Simulation summary

Within SevenNet-l3i5 (machine-learned potential), the Hf3CN2 (001) surface (Immm, #71) (19.3 Å thick) is found to have a surface energy of 1.91 J/m2.

the HgCd2S2Se (11-20) surface (P3m1, #156) (8.4 Å thick) was studied in rSCAN (remark: doubtful: it includes the strain energy of another functional's geometry), where its surface energy equals 0.33 J/m2.

the β-AgMgSb (100) surface (8.9 Å thick) was studied in MACE-MPA-0 (machine-learned potential), where its surface energy equals 0.43 J/m2.

The (110) surface of rock-salt LiCl (Fm-3m) (19.7 Å film) was studied in PBE (remark: doubtful: it includes the strain energy of another functional's geometry), where its surface energy equals 0.30 J/m2.

the L10 NiAu (110) surface (6.3 Å thick) was studied in PET-OMat-S (machine-learned potential), where its surface energy equals 1.40 J/m2.

Within PBE, the WMoSi4 (100) surface (C2/m, #12) (12.1 Å thick) (remark: doubtful: it includes the strain energy of another functional's geometry) is found to have a surface energy of 2.40 J/m2.

The (11-20) surface of GaAl4As3Sb2 (R3m) (8.4 Å film) was studied in PET-OMat-S (machine-learned potential), where its surface energy equals 0.55 J/m2.

the ReSTe (001) surface (F-43m, #216) (5.1 Å thick) was studied in SevenNet-0 (machine-learned potential), where its surface energy equals 0.26 J/m2.

the CoAuPb4 (100) surface (I422, #97) (10.3 Å thick) was studied in LDA, where its surface energy equals 0.47 J/m2.

the PtNi3Al4 (110) surface (P4/mmm, #123) (4.1 Å thick) was studied in PBEsol, where its surface energy equals 1.73 J/m2.

the Nb2Cr2CN (010) surface (P21/m, #11) (4.6 Å thick) was studied in PBEsol (remark: doubtful), where its surface energy equals 3.35 J/m2.

Within MEAM (force field), the (111) surface of L12 AlFe3 (Pm-3m) (10.4 Å film) is found to have a surface energy of 1.87 J/m2.

Within PBE, the Na2CdPb (110) surface (F-43m, #216) (5.3 Å thick) is found to have a surface energy of 0.28 J/m2.

the TaWN2 (11-20) surface (P-6m2, #187) (5.8 Å thick) was studied in PET-OMAD-S (machine-learned potential), where its surface energy equals 2.39 J/m2.

the Ti4C3N (11-20) surface (R-3m, #166) (6.0 Å thick) was studied in r2SCAN (remark: doubtful: it includes the strain energy of another functional's geometry), where its surface energy equals 3.64 J/m2.

Within r2SCAN, the (010) surface of In2AlAsSb2 (Imm2) (6.6 Å film) is found to have a surface energy of 0.54 J/m2.

the Ag3Sb (100) surface (Pmmn, #59) (9.8 Å thick) was studied in r²SCAN+D4 (remark: doubtful: it includes the strain energy of another functional's geometry), where its surface energy equals 0.76 J/m2.

the W4Mo (0001) surface (R-3m, #166) (4.6 Å thick) was studied in EAM (force field), where its surface energy equals 3.36 J/m2.

Within LDA, the wurtzite InSb (10-10) surface (P63mc, #186) (8.0 Å thick) (remark: doubtful: it includes the strain energy of another functional's geometry) is found to have a surface energy of 0.43 J/m2.

Within vdW-DF-C09, the CoNiSi4 (11-20) surface (R-3m, #166) (5.7 Å thick) (remark: doubtful: it includes the strain energy of another functional's geometry) is found to have a surface energy of 2.03 J/m2.

Within revPBE, the TaN (10-10) surface (P-62m, #189) (11.9 Å thick) (remark: doubtful: it includes the strain energy of another functional's geometry) is found to have a surface energy of 2.58 J/m2.

The (001) surface of TaSb2 (C2/m) (14.3 Å film) was studied in SevenNet-0 (machine-learned potential), where its surface energy equals 1.33 J/m2.

Within SCAN, the CsSi (001) surface (Cmcm, #63) (7.8 Å thick) (remark: doubtful: it includes the strain energy of another functional's geometry) is found to have a surface energy of 0.31 J/m2.

Within AM05, the CsVAs2Te7 (100) surface (C2, #5) (10.6 Å thick) (remark: doubtful: it includes the strain energy of another functional's geometry) is found to have a surface energy of 0.16 J/m2.

the In2GaAlN4 (11-20) surface (P3m1, #156) (6.7 Å thick) was studied in TPSS (remark: doubtful: it includes the strain energy of another functional's geometry), where its surface energy equals 1.29 J/m2.

the Ga3Al2P5 (11-20) surface (R3m, #160) (3.9 Å thick) was studied in PBE, where its surface energy equals 0.63 J/m2.

Experiment gives NbC (Fm-3m) a mean surface energy of 2.35 J/m². the NbC (10-10) surface (P63/mmc, #194) (12.8 Å thick) was studied in PBEsol (remark: doubtful: it includes the strain energy of another functional's geometry), where its surface energy equals 2.19 J/m2.

In experiments on Co (Fm-3m), the mean surface energy is 2.282 J/m² (high temperature, near melting point). Within PET-OMat-S (machine-learned potential), the (0001) surface of dhcp Co (P63/mmc) (4.0 Å film) is found to have a surface energy of 2.07 J/m2.

The (010) surface of Sr2Si (Pnma) (5.1 Å film) was studied in SevenNet-l3i5 (machine-learned potential), where its surface energy equals 0.28 J/m2.

Within WC, the (010) surface of HfCoNiSi2 (C2/m) (3.7 Å film) (remark: doubtful: it includes the strain energy of another functional's geometry) is found to have a surface energy of 2.51 J/m2.

Within optB88-vdW, the TiNiGe2 (100) surface (Pmn21, #31) (5.8 Å thick) (remark: doubtful: it includes the strain energy of another functional's geometry) is found to have a surface energy of 1.18 J/m2.

the B20 AuBe (001) surface (7.0 Å thick) was studied in SevenNet-l3i5 (machine-learned potential), where its surface energy equals 0.77 J/m2.